We ran DD-r2SCAN + one-dimensional multiphonon theory with HSE06 coupling on the S_O–V_O pair in monoclinic hafnium oxide (3-fold Hf-coordinated O site (mean distance 2.08 Å) and 3-fold Hf-coordinated O site (mean distance 2.08 Å), total magnetic moment 1 μB for q = -1 and 0 μB for q = -2) (remark: it has rearranged away from the named sites; one charge is never the lowest (negative U); such values missed their lab check badly, and real capture can be far faster) and found that its electron capture cross-section σn at room temperature via direct multiphonon emission, defect charge q = -1 before capture is 1.6e-17 cm².
When the point defect Ir_Al in aluminum nitride (total magnetic moment 3 μB for q = -1 and 2 μB for q = -2) is calculated with HISS + one-dimensional multiphonon theory with HSE06 coupling (remark: the carrier changes its orbital on the way; from an extrapolated curve; such values missed their lab check badly, and real capture can be far faster), the electron capture cross-section σn at room temperature via direct multiphonon emission, defect charge q = -1 before capture is 7.5e-18 cm².
When the point defect Pd_Zr in baddeleyite (zirconia) (overall spin moment 1 μB when the defect charge is -1, 0 μB when it is -2, metastable arrangement when it is -2) is calculated with HISS + one-dimensional multiphonon theory with HSE06 coupling (remark: a lower electronic state was found; such values missed their lab check badly, and real capture can be far faster), the electron capture cross-section σn at room temperature via direct multiphonon emission, defect charge q = -1 before capture is 1.2e-21 cm².
When the C_O–V_O pair in monoclinic gallium oxide (3-fold Ga-coordinated O site (mean distance 1.91 Å) and 4-fold Ga-coordinated O site (mean distance 2.01 Å), total magnetic moment 1 μB for q = +1 and 0 μB for q = 0, metastable configuration for q = 0) is calculated with r2SCAN + one-dimensional multiphonon theory with HSE06 coupling (remark: one charge is never the lowest (negative U); a lower electronic state was found; other routes probably dominate; such values missed their lab check badly, and real capture can be far faster), the electron capture cross-section σn at room temperature via direct multiphonon emission, defect charge q = +1 before capture is 7.8e-19 cm².
We ran DD-r2SCAN + one-dimensional multiphonon theory with HSE06 coupling on the Au_Si–Cr_i pair in silicon (total magnetic moment 2 μB for q = +1 and 3 μB for q = 0) (remark: may be a broken-symmetry spin state; other routes probably dominate; such values missed their lab check badly, and real capture can be far faster) and found that its direct multiphonon hole capture cross-section at room temperature, charge state 0 is 1.1e-15 cm².
When the point defect Co_Ti in rutile titanium dioxide (space group P4_2/mnm) (total magnetic moment 2 μB for q = +1 and 1 μB for q = 0) is calculated with HSE06 + one-dimensional multiphonon theory (remark: one charge is never the lowest (negative U); the same atoms are lower as another defect; a real capture probably passes through an excited state; depends on the cell's size; the host also self-traps holes; from an extrapolated curve; such values missed their lab check badly, and real capture can be far faster), the direct multiphonon hole capture cross-section at room temperature, charge state 0 is 1.6e-15 cm², the direct multiphonon hole capture cross-section at 150 K, charge state 0 is 2.3e-16 cm², the direct multiphonon hole capture cross-section at 450 K, charge state 0 is 3.6e-15 cm², the hole capture coefficient Cp at room temperature by direct multiphonon capture, initial charge state 0 is 1.2e-08 cm³/s and the local Arrhenius activation energy of the cross-section for capturing a hole at charge 0, near 300 K is 0.06 eV.
We ran HISS + one-dimensional multiphonon theory with HSE06 coupling on the point defect Fe_Ge in rutile germanium dioxide (space group P4_2/mnm) (overall spin moment 4 μB when the defect charge is 0, 5 μB when it is -1, metastable arrangement when it is 0) (remark: other routes probably dominate; such values missed their lab check badly, and real capture can be far faster) and found that its direct multiphonon hole capture cross-section at room temperature, charge state -1 is 3.6e-21 cm².
We ran HSE06 + one-dimensional multiphonon theory on B on Ga's site next to Li on Ga's site in wurtzite GaN (space group P63mc) (net spin 1 μB at charge +1 and 0 μB at charge 0, in a metastable form at charge 0) (remark: the same atoms are lower as another defect; from an extrapolated curve; such values missed their lab check badly, and real capture can be far faster) and found that its direct multiphonon hole capture cross-section at room temperature, charge state 0 is 1.8e-15 cm², its direct multiphonon hole capture cross-section at 150 K, charge state 0 is 2.2e-15 cm², its direct multiphonon hole capture cross-section at 450 K, charge state 0 is 1.7e-15 cm², its hole capture coefficient Cp at room temperature by direct multiphonon capture, initial charge state 0 is 1.9e-08 cm³/s and its local Arrhenius activation energy of the cross-section for capturing a hole at charge 0, near 300 K is -0.01 eV.
When the point defect V_O in romarchite (tin monoxide) (total magnetic moment 1 μB for q = +1 and 0 μB for q = 0) is calculated with DD-r2SCAN + one-dimensional multiphonon theory with HSE06 coupling (remark: one charge is never the lowest (negative U); such values missed their lab check badly, and real capture can be far faster), the direct multiphonon hole capture cross-section at room temperature, charge state 0 is 5.9e-16 cm².
We ran DD-r2SCAN + one-dimensional multiphonon theory with HSE06 coupling on the point defect Co_Al in α-alumina (overall spin moment 2 μB when the defect charge is 0, 3 μB when it is -1, metastable arrangement when it is 0) (remark: a lower electronic state was found; from an extrapolated curve; other routes probably dominate; such values missed their lab check badly, and real capture can be far faster) and found that its direct multiphonon hole capture cross-section at room temperature, charge state -1 is 5.8e-21 cm².
We ran HSE06 + one-dimensional multiphonon theory on the C_Si–F_i pair in 4H-silicon carbide (Si(h) site, total magnetization 1 μ_B (q = 0) and 0 μ_B (q = -1), metastable structure at q = -1) (remark: one charge is never the lowest (negative U); the pair isn't bound at some charges; such values missed their lab check badly, and real capture can be far faster) and found that its electron capture cross-section σn at room temperature via direct multiphonon emission, defect charge q = 0 before capture is 1.1e-15 cm², its electron capture cross-section σn at 150 K via direct multiphonon emission, defect charge q = 0 before capture is 1.3e-15 cm², its electron capture cross-section σn at 450 K via direct multiphonon emission, defect charge q = 0 before capture is 9.4e-16 cm², its direct multiphonon electron capture coefficient at room temperature for the defect in charge state 0 is 2.1e-08 cm³/s and its thermal activation energy of σn near 300 K, electron capture at q = 0 is -0.01 eV.
When Mo on Sn's site in rutile SnO2 (space group P42/mnm) (net spin 1 μB at charge +1 and 2 μB at charge 0) is calculated with HISS + one-dimensional multiphonon theory with HSE06 coupling (remark: other routes probably dominate; such values missed their lab check badly, and real capture can be far faster), the electron capture cross-section σn at room temperature via direct multiphonon emission, defect charge q = +1 before capture is 4.3e-20 cm².